Crystal	Case	Theory	Remark	Result
wz-GaN:Ca,Si with 8.33% Ca and 8.33% Si as percentages of all cation sites	(0001) film, εxx = εyy = +2%, single SQS cell (Ga40Ca4Si4N48)	HSE06 on r2SCAN+rVV10 geometries	this method missed its lab check	theoretical E_gap (counting any defect levels) 2.79 eV
gas-phase reaction CH3CH(CH3)NC(CH3)NC(CH3)CH3 → CH3C(CH3)NC(CH3)N + CH3CHCH3	-	optB88-vdW//PBE0-D3(BJ)	not checked against measurements	298 K enthalpy of reaction 304.9 kJ/mol